DFT results

## WMo<sub>2</sub> (C2/m, no. 12), Mn-on-Mo substitution (next to 4 Mo and 4 W), 1 in 24
DFT (r2SCAN) results
remark: doubtful: it includes the strain energy of another functional's geometry
substitution energy: 0.55 eV

## MoPt<sub>2</sub>Si<sub>3</sub> (Pmc2<sub>1</sub>, no. 26), Al-on-Si substitution (next to 1 Mo, 5 Pt and 2 Si), 1 in 12
PET-MAD-S 1.6 (machine-learned potential) results
substitution energy: -0.47 eV

## In<sub>3</sub>As<sub>2</sub>Sb (P3m1, no. 156), Ge-on-Sb substitution, 1 in 4
PET-OMat-S (machine-learned potential) results
substitution energy: 0.61 eV

## Cd2HgZnSe4 (P1), Ag substituting for Hg, 1 in 4
DFT (LDA) results
remark: doubtful: it includes the strain energy of another functional's geometry
substitution energy: 1.04 eV

## ScGaAl<sub>2</sub>N<sub>4</sub> (Pm, no. 6), C-on-N substitution (next to 3 Al and 1 Sc), under +3% of biaxial strain in the (010) plane ({11-20} on the underlying hexagonal axes), 1 in 16
optB88-vdW results
remark: doubtful: it includes the strain energy of another functional's geometry
substitution energy: 4.03 eV

## Na<sub>3</sub>Li<sub>3</sub>Bi<sub>2</sub> (P-6m2, no. 187), Se-on-Bi substitution (next to 2 Li and 9 Na), 1 in 6
revPBE+D3(BJ) results
remark: doubtful: it includes the strain energy of another functional's geometry
substitution energy: -1.17 eV

## HfSn3O8 (Pmmm), Fe substituting for Sn (site 2 of 3), 1 in 6
r2SCAN+rVV10 results
remark: doubtful: it includes the strain energy of another functional's geometry
substitution energy: 2.78 eV

## CuAu-ordered InGaP<sub>2</sub>, Cd-on-Ga substitution, 1 in 8
MACE-MPA-0 (machine-learned potential) results
substitution energy: 0.51 eV